Ti2Co2RhIrSi2 in P-4m2; DFT (r2SCAN); V/N: 13 Å^3/atom